First-principles data

Within optB88-vdW//rev-vdW-DF2, the bond scission of adsorbed CH$_{2}$CHCC that gives CHCHCC* and H* on rhodium (100) (remark: not checked against measurements) is found to have a ΔE$_{r}$ (each adsorbed species calculated separately) of -0.02 eV. the reaction Zr(C2H5)Cp2Cl* + H* → ZrCp2Cl* + C2H6* on Al-terminated D023-ZrAl3(110) was studied in rev-vdW-DF2 (remark: this method puts whole depositions too far uphill), where its ΔE$_{r}$ (each adsorbed species calculated separately) equals -0.88 eV. the reaction cyclo[CH2CH2CH2CH2CH]* → cyclo[CH2CH2CH2CHCH]* + H* on Al-terminated Ni2Al3(10-11) was studied in rev-vdW-DF2 (remark: not checked against measurements), where its ΔE$_{r}$ (each adsorbed species calculated separately) equals -0.25 eV. Ir(CH$_{2}$CHCH$_{2}$)* + H* → Ir* + CH$_{3}$CHCH$_{2}$* on Ir(100) was studied in optB88-vdW//rev-vdW-DF2 (remark: this method puts whole depositions too far uphill), where its ΔE$_{r}$ (each adsorbed species calculated separately) equals 0.44 eV. the reaction HCOOH* → HCO* + OH* on Mo(110) precovered with 2.7 N(CH3)2 per nm² (1.12 nm² cell) was studied in rev-vdW-DF2 (remark: not checked against measurements), where its ΔE$_{r}$ (each adsorbed species calculated separately) equals -1.60 eV. Within rev-vdW-DF2, the elementary step RuCl2(CO)3* + H* → RuCl(CO)3* + HCl* on Al/Ru-terminated RuAl(110) (remark: this method puts whole depositions too far uphill) is found to have a ΔE$_{r}$ (each adsorbed species calculated separately) of 0.89 eV.